{"compound": "rhombohedral V₄Pt", "space_group": "No. 166", "method": "MEAM (force field)", "shear modulus (VRH average) [GPa]": 69.48, "aggregate Young's modulus Y (VRH) [GPa]": 184.2, "elastic modulus C11 [GPa]": 285.4, "elastic modulus C12 [GPa]": 141.0, "elastic modulus C13 [GPa]": 117.2, "elastic modulus C33 [GPa]": 264.2}
{"compound": "YScN2", "space_group": "I41/amd", "system": "(001) surface, 11.6 Å film", "method": "GGA-PBEsol", "E_vac − E_CBM [eV]": 3.28}
{"compound": "orthorhombic Rb₂SbF₅", "space_group": "No. 63", "system": "(0 0 1) facet, 10.2 Å thick layer", "method": "HSE06", "calculated min. direct gap [eV]": 5.397}
{"compound": "perovskite NaUO₃", "system": "N_O (4-fold site), 1 of 24 replaced", "method": "GGA-PBEsol", "unit-cell parameter a [Å]": 5.886, "b [Å]": 8.233, "lattice parameter c [Å]": 5.764, "average bond length at the dopant site (4 nearest neighbors) [Å]": 2.320, "volume change per atom [%]": -0.223}